First-principles data

Calculations on SnGeO4 [I-4m2] with vdW-DF-C09 yield a CBM effective mass of 0.21 m₀.
Calculations on a neutral selenium-on-sulfur antisite defect (site 2 of 2) in NbSSe [Pm, no. 6] (36-atom supercell, referenced to the pure elements) with r2SCAN+D3(BJ) yield a formation energy of 0.5 eV.
With r2SCAN, we obtain for a two-dimensional (2D) nanosheet of lithium tetrachlorogallate [C2/m, no. 12] (3-layer-thick film) an ionization energy of 8.2 eV.
Calculations on the (010) surface plane of ordered W0.2Mo0.8C [Amm2, no. 38] (film 21.7 angstroms in thickness) with PBE (remark: doubtful: it includes the strain energy of another functional's geometry) yield a surface energy per unit area of 3.5 J/m^2.